First-principles data

Formula & Space group & Theory & Shortest wavelength at which a waveguide's dispersion is anomalous [nm] \\
\hline
Be$_{2}$N$_{2}$Zn & P$\bar{3}$m1 & MPB, on r²SCAN with the gap of HSE06 & 528 \\
YAlTeO6 & P-31c & MPB, on r²SCAN with the gap of HSE06 & 570 \\